DFT results

* Pt1 Y3 Zn2 (P-3m1, trigonal): r2SCAN meta-GGA atomic volume 21.9 Å^3/atom
* Ca1 In2 Rh1 (Cmcm, orthorhombic): r2SCAN meta-GGA atomic volume 22.2 Å^3/atom
* B1 Ca1 Pd1 Rh2 (P4/mmm, tetragonal): r2SCAN meta-GGA atomic volume 14.8 Å^3/atom
* Sc6 Ti1 Zr2 (P4_2/mnm, tetragonal): r2SCAN meta-GGA atomic volume 23.6 Å^3/atom
* Co1 I5 K2 (I4mm, tetragonal): r2SCAN+U+rVV10 atomic volume 39.9 Å^3/atom
* Ag2 Br3 (C2/m, monoclinic): r2SCAN+rVV10 atomic volume 26.0 Å^3/atom
* Eu2B5O9(OH)·H2O (P1, triclinic): r2SCAN meta-GGA atomic volume 9.9 Å^3/atom
* Cl6 Gd1 Na3 (R3, rhombohedral): r2SCAN+rVV10 atomic volume 25.7 Å^3/atom